Formula	Symmetry	Case	Functional	Remark	Result
Ti16CoSi31	C2	-	r²SCAN	the magnetic order is undecided	net moment 0.04 μB/atom
Hf3Sn intermetallic	P6_3/mmc	-	r2SCAN+rVV10	-	energy of formation -0.28 eV/atom
yttrium platinum arsenide (YPt5As)	P4/mmm	-	r²SCAN	-	elongation of the equilibrium shape 1; flatness of the equilibrium shape 1.52; share of the equilibrium shape on its main form of face 42.5 %; mean surface energy of the equilibrium shape 1.38 J/m²; formation energy of a 5 nm particle -0.583 eV per atom; sphericity of the equilibrium shape 0.92
Mo3Rh4 intermetallic	Cmcm	-	r²SCAN	-	calculated band gap 0.00 eV
Sr2PdTl3 intermetallic	Cm	(20-1) face	r²SCAN	-	surface energy 0.50 J/m2
chromium niobium molybdenum oxide (CrNb8Mo3O32)	P1	(001) face, no spin	r²SCAN	may be polar	surface energy 0.79 J/m2
α-arsenic monosulfide	-	Ru-for-As substitution (RuAs)	r2SCAN+rVV10, against HSE06's band edges	-	defect's donor level, below the conduction-band bottom 1.87 eV; defect's acceptor level, above the valence-band top 0.96 eV; defect's deepest level, from the nearer band edge 0.96 eV; peak of the defect's emission 1.04 eV; defect's classical barrier to capture 1.05 eV
Gd15Bi16ScO48	R3	-	HSE	-	calculated band gap with spin-orbit coupling 3.64 eV
Lu2GeO5	C2/c	-	r²SCAN	-	density 7.73 g/cm³; energy above competing phases 19 meV/atom; cohesive energy 6.48 eV/atom
Ba8Sr23RhO32	Pmmm	-	PBE0	-	energy of formation -2.61 eV/atom
cadmium zinc telluride (CdZnTe2)	I-42d	-	an optimally tuned hybrid (PBE-based, with a spin-orbit correction)	-	calculated excess of the least direct gap over the band gap, by the optimally tuned hybrid 0.00 eV
Fe2Co2Al intermetallic	I4/mmm	-	r²SCAN	-	mean surface energy of the equilibrium shape 2.51 J/m²; flatness of the equilibrium shape 1; elongation of the equilibrium shape 1.016; sphericity of the equilibrium shape 0.95; formation energy of a 5 nm particle -0.063 eV per atom